Li2MnVF6 [R3] by r2SCAN+U -> net magnetization 0.21 T
monoclinic CuInS3Zr [P21/m] by hybrid DFT (HSE06) -> calculated smallest direct gap 1.38 eV, calculated electronic band gap Eg with SOC included 1.19 eV